Calculated properties

Compound & Case & Theory & Remark & Result \\
\hline
bare (111) face of iridium & reaction MoCl5 → MoCl4* + Cl*, 1.02 nm² cell & r²SCAN+rVV10 & - & dTS(Mo–Cl) of the bond cleaved in the reaction 3.00 Å; lower bound on the magnitude of the imaginary vibrational frequency at the transition state 63 cm-1; zero-point correction to the activation energy measured from the separated reactants 0.02 eV \\
Al(111) surface, no adsorbates or surface termination groups & reaction MoCl5 → MoCl4* + Cl* (dissociative adsorption), 1.10 nm² cell & r²SCAN+rVV10 & - & d(Mo–Cl) at the TS (bond cleaved) 3.56 Å; lower bound on the magnitude of the imaginary frequency at the transition state 56 cm-1 \\
clean TiN(100) & reaction MoO2Cl* → MoO2* + Cl* (further dissociation; following MoO2Cl2 → MoO2Cl* + Cl*; the grafted Mo is bonded to one N and one Ti of the surface), 1.16 nm² cell & r²SCAN+rVV10 & other bonds change too & d(Mo–Cl) at the TS (bond cleaved) 3.76 Å; lower bound on the magnitude of the imaginary frequency at the transition state 38 cm-1 \\
Pd(111) surface, no adsorbates or surface termination groups & reaction MoO2Cl2 → MoO2Cl* + Cl* (dissociative adsorption), 1.05 nm² cell & r²SCAN+rVV10 & r2SCAN+rVV10's magnetism here may be an artefact & d(Mo–Cl) at the TS (bond cleaved) 2.51 Å; lower bound on the magnitude of the imaginary frequency at the transition state 29 cm-1 \\
Mo(110) with 3.6×10¹⁴ cm⁻² Cl adsorbed on the terrace & etch step *MoOCl2 + *Cl → MoOCl3(g) (the Mo is an adatom, and takes Cl from the terrace), 1.12 nm² cell & r²SCAN+rVV10 & the saddle may be that of another motion & interatomic Mo-Cl distance in the activated complex (bond made by the reaction) 2.61 Å; length of the shortest of 3 scissile Mo-Cl bonds in the transition-state geometry 2.59 Å; Mo–Cl separation at the saddle point (longest of 3 bonds broken in the reaction) 4.51 Å; ν_imag of the transition state (lower bound) 48 cm-1 \\
Cu(111) surface, no adsorbates or surface termination groups & reaction MoO2Cl* → MoO2* + Cl* (further dissociation; following MoO2Cl2 → MoO2Cl* + Cl*; the grafted Mo is bonded to three Cu of the surface), 0.88 nm² cell & r²SCAN+rVV10 & - & d(Mo–Cl) at the TS (bond cleaved) 3.31 Å; lower bound on the magnitude of the imaginary frequency at the transition state 67 cm-1 \\